Calculated properties

[r2SCAN+U] orthorhombic Fe2OF3 in Amm2: me* (DOS) = 11 m0, conduction-band effective DOS at 300 K = 9.5e+20 cm⁻³, spacing of the two lowest conduction bands in the spin channel of the CBM = 0.04 eV, separation between the spin-up and spin-down conduction band minima = 2.31 eV, effective mass (holes) = 7.7 m0, hole density-of-states effective mass = 15 m0